Calculations on an O atom (bonded to 2 In and 1 Ga at 1.80 to 2.16 Å) in melt-quenched amorphous InGaZnO4 (quench rate 3 K/ps) (pristine structure from quench run 7) with HSE06 on r²SCAN geometries (remark: such values missed their lab check; a learned potential made the glass) yield a ¹⁷O quadrupole coupling constant (C_Q) of 5.44 MHz.